At the ωB97M-V//ωB97X-D3(BJ) level, gaseous Mo(CO)3(PMe3) (name: tricarbonyl(trimethylphosphine)molybdenum) (remark: not checked against measurements) shows a vertical ionization potential of 7.21 eV, an IP_ad of 6.79 eV, a vertical electron affinity EA_v of 0.77 eV, an EA (adiabatic) of 0.88 eV and an E(neutral) − E(anion) at the anion's equilibrium geometry of 1.02 eV. At the r2SCAN-D4//ωB97X-D3(BJ) level, gaseous Li(Me-amd) (name: (N,N'-dimethylacetamidinato)lithium) (remark: not checked against measurements) shows a vertical ionization potential of 6.59 eV and an IP_ad of 6.35 eV. According to r2SCAN-D4//ωB97X-D3(BJ), gaseous Cu(hfac)(vtms) (name: (hexafluoroacetylacetonato)(vinyltrimethylsilane)copper) (remark: not checked against measurements; the double hybrid and the other functionals disagree) has a vertical ionization potential of 8.46 eV and an IP_ad of 8.11 eV. According to r2SCAN-D4//ωB97X-D3(BJ), gaseous AsH(CF3) (name: hydrido(trifluoromethyl)arsenic) (remark: not checked against measurements) has a vertical ionization potential of 10.00 eV, an adiabatic ionisation energy to the rearranged cation of 8.82 eV, a vertical electron affinity EA_v of 1.70 eV, an EA (adiabatic) of 1.85 eV and an E(neutral) − E(anion) at the anion's equilibrium geometry of 1.94 eV.